formula & case & theory & remark & result \\
\hline
low-density a-InGaZnO4 model with ρ = 5.24 g·cm⁻³ & O atom (bonded to 2 In, 1 Ga and 1 Zn at 1.85 to 2.37 Å), defect-free, quenched sample 7 & r2SCAN with semicore states & such values missed their lab check; a learned potential made the glass & quadrupole coupling C_Q of ¹⁷O 2.85 MHz \\
α-quartz silicon dioxide & Mg-on-Si substitution, charge -1, spin 1/2, about C1 symmetry, nucleus: Si with 4 O at 1.60 to 1.65 Å, 1.65 Å from the atom with the most spin & hybrid DFT (HSE06) & HSE06, which gave the structure, may spread the hole too far; the isotropic part lacks core polarization & isotropic ²⁹Si hyperfine coupling a 34.6 MHz; axial ²⁹Si hyperfine coupling b (A∥ = a + 2b) -1.09 MHz \\